Crystal	Symmetry	Case	Theory	Remark	ω_max(Γ) [cm-1]
AgIr2Ru	P3m1	-	r²SCAN	without LO-TO splitting	238
WO3 (tungsten trioxide)	Pbcn	-1% uniaxial strain along [100]	GGA-PBEsol	without LO-TO splitting	1063
Pb3SnO6	R-3	at 3 GPa	r²SCAN	without LO-TO splitting	695
RhSn2	I4/mcm	-	HSE	without LO-TO splitting	236
delta′-niobium nitride	-	+1% biaxial strain in the (11-20) plane	r²SCAN	without LO-TO splitting	647
BaFGaSi	P4/nmm	on the lattice of BaAlSiF	GGA-PBEsol	doubtful: a control may not isolate what it is meant to, or may not be quite as described; without LO-TO splitting	300
Se3Sn2Sr	P-3m1	-	r²SCAN	without LO-TO splitting	166
AgBa6Pt	Amm2	-	GGA-PBEsol	without LO-TO splitting	97